Calculated properties

TmMn2Ge2 [I4/mmm] (-3% biaxial strain in the (110) plane) was studied in GGA-PBEsol (remark: doubtful), where its density of states within about 0.2 eV of the Fermi level equals 2.325 states/eV per atom. Pt$_4$Co$_4$Ga [I4/mmm] was studied in GGA-PBEsol, where its density of states within about 0.2 eV of the Fermi level equals 0.944 states/eV per atom, its spin polarisation near the Fermi level equals -57.32 %, its largest spin moment on one atom equals 1.740 μB, its magnetocrystalline anisotropy (positive for an easy axis) equals 0.375 meV/atom, its magnetocrystalline anisotropy per volume (positive for an easy axis) equals 4.624 MJ/m³ and its orbital moment of the most magnetic element equals 0.058 μB. Within LDA, Mo2IrCo5 [Amm2] is found to have a density of states within about 0.2 eV of the Fermi level of 1.099 states/eV per atom and a largest spin moment on one atom of 0.001 μB. Within LDA, Hf2FeIn [P4/mmm] is found to have a density of states within about 0.2 eV of the Fermi level of 0.934 states/eV per atom, a mean Fermi velocity of 2.640 10⁵ m/s and a largest spin moment on one atom of 0.000 μB.